{"compound": "reaction 1/2 [RhCl(CO)2]2(g) + 1/10 Si2H6(g) → Rh(s) + 1/5 SiCl2(g) + 2 CO(g) + 3/5 HCl(g)", "method": "optB88-vdW//rev-vdW-DF2", "remark": "this method missed its lab check, putting depositions too far uphill", "reaction energy without zero-point or thermal corrections [eV]": 1.56, "ΔG_rxn (200 °C, each gas at 1 bar) [eV]": -0.04, "ΔG_rxn (300 °C, each gas at 1 bar) [eV]": -0.34, "ΔG_rxn (400 °C, each gas at 1 bar) [eV]": -0.64}
{"compound": "conversion of one MoO₂Cl₂(g) with 3 CH₃OH(g) to Mo(s), releasing 3 HCHO(g), 2 HCl(g) and 2 H₂O(g)", "method": "rev-vdW-DF2", "remark": "this method missed its lab check, putting depositions too far uphill", "reaction energy without zero-point or thermal corrections [eV]": 4.00, "ΔG_rxn (200 °C, each gas at 1 bar) [eV]": 1.64, "ΔG_rxn (300 °C, each gas at 1 bar) [eV]": 1.24, "ΔG_rxn (400 °C, each gas at 1 bar) [eV]": 0.84}